When Ta2NbSb in Ama2 is calculated with WC (remark: doubtful: it includes the strain energy of another functional's geometry), the energy of mixing from Nb3Sb and Ta3Sb in the Pm-3n structure is 0.080 meV/atom.